Task: estimate the r2SCAN result for the (1 1 0) surface of orthorhombic SrPt2In3 (Cmcm, no. 63) (13.5 Å film).
Answer: work function 2.62 eV

Q: What does r²SCAN+SOC give for the (1 1 0) surface of cubic LuPo (Fm-3m, no. 225) (10.9 Å film)?
A: The work function is 3.32 eV.

Q: What does N12-SX give for a (100) film of AgCu7 (about 7 Å thick) (remark: doubtful)?
A: The work function is 4.10 eV.

Q: What does PBEsol give for the (1 0 0) surface of tetragonal SrCuGa2Al (I-4m2, no. 119) (10.5 Å film)?
A: The work function is 3.76 eV.